Compound, Theory, Remark, Electronic density of states near the Fermi level (within about 0.2 eV) [states/eV per atom]
westerveldite (FeAs), r2SCAN, doubtful, 0.090